When the reaction [C4H9O3P]H* + MoF6 → [C4H9O3P]MoF5* + HF at a full inhibitor layer of butylphosphonic acid (bound by BuPO3H2 + OH* → PC4H10O3* + H2O; 3.4 per nm²) on amorphous SiO2 surface bearing 4.1 OH groups per nm² (cell footprint 1.45 nm², gas pressure set to 10 Pa) is calculated with transition-state theory on rev-vdW-DF2//r²SCAN+rVV10 (remark: not checked against measurements; from a constrained structure, not a true saddle; one patch of a glass that a learned potential made; the products lie above the transition state; the slab has a lower form; the top may be a constrained point on the way into the layer; with estimated vibrations), the Arrhenius activation energy of the reaction from the adsorbed state (400 °C) is 0.80 eV, the log10 of the rate constant of the reaction from the adsorbed state in s⁻¹ (400 °C) is 7.2 and the log10 of the reaction probability per collision (400 °C) is -6.5.

When a Ga atom (neighbours O at 1.90, 1.96, 1.99 and 2.17 Å; H at 1.67 Å; nearest metal Ga at 3.05 Å; 1.67 Å from the defect) at an O vacancy holding one H (charge +1; as H on metal; the missing O was bonded to 1 In and 2 Ga; nearest metals Ga at 1.8 Å, Ga at 2.2 Å, In at 2.5 Å, Ga at 2.8 Å and In at 3.6 Å) in a-InGaO (In:Ga = 1:1) is calculated with r²SCAN ΔSCF (remark: not checked against measurements; a learned potential made the glass; without the cell's charged background, about 0.2 eV higher per unit of positive charge), the core-level Ga 2p binding-energy shift (relative to its element's mean in the defect-free film) is 0.01 eV.

We ran RPBE-D3//r²SCAN+rVV10 on HF adsorbed on amorphous Si3N4 with 4.3 NH2 and 4.3 NH per nm² (coverage 0.86 per nm², intact) (remark: not checked against measurements; one small patch, and a learned potential made the glass; the surface is metastable, as it has a lower form) and found that its adsorption energy (negative if bound) is -0.93 eV.

We ran r²SCAN+rVV10 on calcium- and silicon-codoped wurtzite AlN, with 16.7% and 16.7% of cation sites occupied, respectively (fully relaxed, single Al32Ca8Si8N48 SQS) and found that its effective coordination number of Al is 3.8, its mean bond length of Al is 1.893 Å, its effective coordination number of Ca is 4.0, its mean bond length of Ca is 2.254 Å, its effective coordination number of Si is 3.8 and its mean bond length of Si is 1.772 Å.

We ran r²SCAN on HSE06 geometries on F on O's site next to a vacancy of Si in Si2N2O in Cmc21 (charge -2, spin 1/2, about C1 symmetry, nucleus: N with 2 Si at 1.68 Å, with the most spin) and found that its quadrupole coupling eQVzz/h of ¹⁴N is 4.74 MHz and its net spin on the atom (in its Voronoi cell) is 0.736 electrons.

We ran PBE0-D3(BJ)/SMD//B3LYP-D4 on the wet-etch step in which HCl in water breaks the Ge-O bond of the GeO2 cluster model GeF3-OGe(OH)3 (3 extra explicit H2O, [preassociated etchant] = 1 M, associative mechanism) (remark: this method missed its lab check; no saddle was found, so a constrained structure stands in for it) and found that its Gibbs energy of the first transition state relative to the separated reactants (Ge-O forms, 25 °C) is 10.6 kJ/mol.

When a freestanding (101)-oriented tetragonal HfO2 (P42/nmc) thin film with a thickness of 6 cation layers (indexed on a 3.6 × 3.6 × 5.2 Å cell, bare, doped with 1 Al for Hf and 1 interstitial H per 45 Å² cell, dopants in the second cation layer) is calculated with r²SCAN+rVV10 (remark: not checked against measurements; the doped film is only metastable), the solution energy (taking up corundum and H2O and giving off monoclinic HfO2) is 0.683 eV per Al and the change on doping in the vacuum-level step (face near the dopants minus far face) is -0.22 eV.

When F segregant at the Ta-terminated Mo(110)/WC-type TaN(0001) coincidence interface (optimal segregation site, A = 1.05 nm² per solute, coincidence lattice of 15:14 surface meshes, azimuthal rotation 0.4°, TaN strained by 1.4% and -0.7%) is calculated with DFT (r2SCAN) (remark: an idealized interface, with no sites tried inside the TaN), the shortest F-Ta distance from the solute is 2.02 Å, the shortest F-Mo distance from the solute is 2.26 Å, the shortest F-N distance from the solute is 2.58 Å, the Bader charge of the F solute is -0.83 e and the Voronoi volume of the F solute is 11.0 Å³.

When the aqueous equilibrium [Ta(HPO4)(OH)3(H2O)2] ⇌ [Ta(HPO4)(OH)4(H2O)]⁻ + H⁺ (ligand, in any protonation state: phosphate) is calculated with PBE0-D3(BJ)/SMD//B3LYP-D4 with 12 explicit outer waters (remark: the same calculation in ωB97M-V/SMD missed its lab check; the method's mean absolute error on like measurements is 2.2 log units), the pKa at 25 °C is 6.6.

We ran transition-state theory on r²SCAN+rVV10 (no better than guessing on published processes) on the initial uptake of trimethylindium with no inhibitor on clean Mo(110) compared with amorphous Al2O3 with an OH density of 7.2 nm⁻² (precursor gas at 10 Pa) (remark: this method missed its lab check on sticking probabilities; first steps on ideal surfaces, not a film's selectivity; one patch of a glass that a learned potential made; the slab has a lower form; this approach missed its lab check on selectivity; uptake on Mo(110) may be too high) and found that its log10 of the uptake rate on Mo(110) over that on Al2O3 (150 °C) is 0.0, its log10 of the uptake rate on Mo(110) over that on Al2O3 (250 °C) is 0.0 and its log10 of the uptake rate on Mo(110) over that on Al2O3 (350 °C) is 0.0.

We ran hybrid DFT (HSE06) on a zinc vacancy paired with a silicon atom occupying a zinc lattice site in wurtzite ZnO in P6_3mc, #186 (charge +2, spin 1, about Cs symmetry, nucleus: Zn with 4 O at 1.94 to 2.00 Å, 2.0 Å from the atom with the most spin, mean of 2 alike, the higher in isotropic coupling's size of 2 such) (remark: the isotropic part lacks core polarization) and found that its principal ⁶⁷Zn hyperfine value (smallest in size) is -8.89 MHz, its principal ⁶⁷Zn hyperfine value (middle in size) is -9.39 MHz and its principal ⁶⁷Zn hyperfine value (largest in size) is -12.2 MHz.

We ran DFT (r2SCAN) on an In atom (bonded to 4 O and 1 H; to 5 O without the defect; 1.90 Å from the defect) at an O vacancy holding one H (charge +1; as H on metal; the missing O was bonded to 1 In and 3 Zn; nearest metals In at 1.9 Å, Zn at 2.0 Å, Zn at 2.0 Å, Zn at 2.3 Å and Zn at 3.4 Å) in amorphous In-Zn oxide (In:Zn = 1:3) (remark: not checked against measurements; a learned potential made the glass; includes a lasting rearrangement of the glass; without the cell's charged background, about 0.2 eV higher per unit of positive charge; with the core hole its sign may differ) and found that its initial-state In 1s binding-energy shift (relative to its element's mean in the defect-free film) is 0.47 eV and its initial-state In 1s binding-energy shift (relative to the same atom without the defect) is 0.50 eV.

When a freestanding (10-10)-oriented α-Al2O3 (corundum structure, R-3c) film 12 cation layers thick (orientation given for a 4.8 × 4.8 × 13.0 Å bulk cell, each surface carrying 2 adsorbed NH3 per 62 Å²) is calculated with r²SCAN+rVV10 (remark: not checked against measurements), the spacing between cation layers 1 and 2 (counted from the surface, mean of both faces) is 1.335 Å, the spacing between cation layers 2 and 3 (counted from the surface, mean of both faces) is 1.418 Å, the spacing between cation layers 3 and 4 (counted from the surface, mean of both faces) is 1.358 Å, the spacing between cation layers 4 and 5 (counted from the surface, mean of both faces) is 1.375 Å, the spacing between cation layers 5 and 6 (counted from the surface, mean of both faces) is 1.369 Å and the spacing between cation layers 6 and 7 (counted from the surface, mean of both faces) is 1.374 Å.

We ran DFT (r2SCAN) on off-center O on Al's site in Ni5Al3 in Cmmm (the 2b Al site, with the a axis shorter than b) and found that its relaxation volume (192-site supercell) is -1.5 Å³, its distance from the defect atom to the nearest Al atom is 1.80 Å, its displacement of the O defect atom from the center of its site is 1.11 Å and its Bader charge of the O defect atom is -1.31 e.

We ran r²SCAN+rVV10 on the reaction [C6H5N]H* + RuCp2 → [C6H5N]Ru(C5H5)* + CpH (RuCp2 = bis(cyclopentadienyl)ruthenium) at a full inhibitor layer of aniline (bound by aniline → C6H6N* + ½ H2; 1.9 per nm²) on bare Ru(0001) (1.57 nm² cell) and found that its Bader charge of the reacting N atom at the transition state is -1.12 e, its Bader charge of the reacting H atom at the transition state is 0.24 e, its Bader charge of the reacting Ru atom at the transition state is 0.84 e and its Bader charge of the reacting C atom at the transition state is -0.22 e.

We ran B3LYP-D4/C-PCM with no outer waters on the [Ru(C2H2N3)(H2O)5]⁺ cation in water (octahedral, singlet, ligand bound by 1 ring N; ligand, in any protonation state: 1,2,4-triazole) and found that its bond length from Ru to the ligand's ring N is 2.025 Å, its shortest bond length from Ru to water is 2.139 Å and its longest bond length from Ru to water is 2.198 Å.

We ran B2GP-PLYP-D3(BJ)//ωB97X-D3(BJ) on the gas-phase dissociation AlMe3(PMe3) → AlMe3 + PMe3 (remark: not checked against measurements) and found that its bond dissociation energy at 0 K is 0.96 eV.

When the Mo(CH2CHCH2)4/H2O2 thermal ALD process for Mo on Mo(110) (doses: 10 Pa for 2 s then 100 Pa for 10 s, with 5 s purges) is calculated with a mean-field microkinetic model on RPBE//rev-vdW-DF2 (worse than guessing on published processes) (remark: this model missed its lab check; the precursor already loosens a ligand as it lands; the model has no sink for the precursor's carbon, so any that stays limits growth; saturation is unsure, as dense layers rebuild the surface; self-limited growth), the net Mo growth per cycle (400 °C) is 0.92 atoms/nm².

When GeH(NH2)⁻ formation through loss of neutral NH2 in DEA to gaseous GeH(NH2)2 is calculated with B2GP-PLYP-D3(BJ)//ωB97X-D3(BJ) (remark: not checked against measurements), the thermochemical threshold energy at 0 K is 1.75 eV.

When the homogeneous gas reaction in which TaBr5 and AlI3 swap ligands to yield TaBr4I and AlBrI2 is calculated with collision-limit rate theory on PBE0-D3(BJ)//ωB97X-D3(BJ) (remark: not checked against measurements; no saddle was found, and the real rate may be far lower), the log10 of an upper bound on the rate constant in cm³ molecule⁻¹ s⁻¹ (100 °C, high-pressure limit) is -9.9, the log10 of an upper bound on the rate constant in cm³ molecule⁻¹ s⁻¹ (200 °C, high-pressure limit) is -9.9, the log10 of an upper bound on the rate constant in cm³ molecule⁻¹ s⁻¹ (300 °C, high-pressure limit) is -9.8 and the log10 of an upper bound on the rate constant in cm³ molecule⁻¹ s⁻¹ (400 °C, high-pressure limit) is -9.8.

We ran optB88-vdW//rev-vdW-DF2 on the reaction SiClI2* → SiI2* + Cl* on Co/Si-terminated CoSi2(110) (remark: not checked against measurements; an adsorbate has partly split) and found that its reaction energy (each species adsorbed separately) is 0.08 eV.

When the Na + Al system (two neutral atoms in free space) (lowest state found, impact parameter b = 0, vs. Ecm) is calculated with scalar-relativistic PBE0 (remark: not checked against measurements), the distance of closest approach (at 1000 eV) is 0.3445 Å and the distance of closest approach (at 3000 eV) is 0.2108 Å.

When gaseous InMe2(NC4H8)⁻ (doublet, anion of: dimethyl(pyrrolidino)indium) is calculated with ωB97X-D3(BJ), the Hirshfeld charge on the In atom is 0.16 e, the Hirshfeld charge on each methyl ligand is -0.34 e, the Hirshfeld charge on the pyrrolidino ligand is -0.48 e, the Hirshfeld spin population on the In atom is 0.71, the Hirshfeld spin population on each methyl ligand is 0.1 and the Hirshfeld spin population on the pyrrolidino ligand is 0.10.

When gaseous FeCl(CO)2 (name: dicarbonylchloroiron) is calculated with ωB97M-V//ωB97X-D3(BJ) (remark: not checked against measurements; a ground state's spin is unsure), the vertical ionization energy is 8.21 eV and the adiabatic ionization energy is 7.70 eV.

When a Ga atom (bonded to 4 O; 3.97 Å from the defect) at interstitial H (charge -1; as H on metal; nearest metals Zn at 1.6 Å, Ga at 2.2 Å, Zn at 2.7 Å, Ga at 2.9 Å and In at 3.0 Å) in a-InGaZnO (In:Ga:Zn = 1:3:2) is calculated with LAK on r²SCAN geometries (remark: such values missed their lab check; a learned potential made the glass; usually not the lowest form at this charge), the quadrupole coupling C_Q of ⁷¹Ga is -20.8 MHz.

We ran r²SCAN+rVV10 on an unsupported 6-cation-layer (111) slab cleaved from ferroelectric o-ZrO2 (Pca21) (bulk P ∥ c, 1×2 cell, 2 × [OH⁻(ads) on the +P face, H⁺(ads) on the −P face] per 92 Å² cell) (remark: the same calculation in HSE06 missed its lab check; sensitive to the arrangement of H; the k-mesh can miss a band edge) and found that its ionisation energy (from the bulk band edge, polarization's positive face) is 6.71 eV and its ionisation energy (from the bulk band edge, polarization's negative face) is 6.45 eV.

We ran r²SCAN+rVV10 on rev-vdW-DF2 geometries on an ordered monolayer of the phosphonic acid C11H25O3P (R-PO(OH)2 → RPO3H* + H*, R = undecyl, H* on a surface anion) on bare monoclinic HfO2(001) (2.53 molecules per nm², 2 per cell) (remark: this kind of calculation missed its lab check; such changes were mostly too negative; protons moved, so the layer isn't quite the equation's product; includes a rearrangement of the surface) and found that its change in work function on coating (the step in the vacuum level, with no band bending) is -1.99 eV.

When the product complex of the gas-phase silylation Ta((CH3)3CN)(N(CH3)2)3 + SiH4 → Ta((CH3)3CN)(N(CH3)2)2(SiH3) + HN(CH3)2 (calculated as a singlet) is calculated with ωB97X-D3(BJ), the Ta-N distance (bond that the reaction breaks) is 2.40 Å, the Ta-N Mayer bond order (bond that the reaction breaks) is 0.34, the H-Si distance (bond that the reaction breaks) is 2.90 Å, the H-Si Mayer bond order (bond that the reaction breaks) is 0.00, the Ta-Si distance (bond that the reaction forms) is 2.65 Å and the Ta-Si Mayer bond order (bond that the reaction forms) is 0.93.

When an O atom (bonded to 2 Ga and 1 Zn; 3.73 Å from the defect) at interstitial H (charge -1; as a hydroxyl; nearest metals Ga at 2.5 Å, Ga at 2.5 Å, Zn at 2.6 Å, Zn at 2.7 Å and Ga at 3.1 Å) in a-GaZnO (Ga:Zn = 2:1) is calculated with DFT (r2SCAN) (remark: not checked against measurements; a learned potential made the glass; metals trap two of the electrons, and in HSE06 such forms are almost never as stable as charge +1; includes a lasting rearrangement of the glass; without the cell's charged background, about 0.2 eV higher per unit of positive charge; with the core hole its sign may differ), the initial-state O 1s binding-energy shift (relative to its element's mean in the defect-free film) is -0.30 eV and the initial-state O 1s binding-energy shift (relative to the same atom without the defect) is 0.03 eV.

We ran DFT (r2SCAN) on a tungsten interstitial defect in zinc-blende Si0.5Ge0.5 in F-43m, #216 (chemically ordered alloy, total spin moment of 1 μ_B in the +1 charge state and 0 μ_B in the 0 charge state) (remark: such energies were too low in their lab check) and found that its vertical emission energy if radiative (electron capture at charge +1) is 0.59 eV and its vertical photoionization energy (hole release from charge +1) is 0.18 eV.

We ran DFT (LDA) on Lu,Nb-codoped polar orthorhombic ZrO2 (Pca2₁) with 12.5% Lu and 12.5% Nb on the cation sites (stress-free, one Zr24Lu4Nb4O64 SQS, homogeneous ferroelectric reversal along the tetragonal-mediated path) (remark: the same calculation in r2SCAN+rVV10 missed its lab check; real films switch at far lower fields) and found that its intrinsic coercive field from the path's steepest slope (forward) is 9.5 MV/cm and its intrinsic coercive field from the path's steepest slope (backward) is 10.1 MV/cm.

We ran RPBE//r²SCAN+rVV10 on the reaction Hf(acac)* + F* + Hacac(g) → Hf(acac)2* + HF(g) at a top Hf atom (originally bonded to already come out onto the surface, 6.3 Å from its site, and has 6 F) on F-covered monoclinic HfO2(-111), 18.3 F atoms/nm² (on a reconstructed surface, cell area 1.31 nm²) (remark: not checked against measurements; the surface has many rebuilt forms, and lower ones may exist; the surface is metastable, as it has a lower form) and found that its reaction energy of the ligand's uptake is 0.27 eV.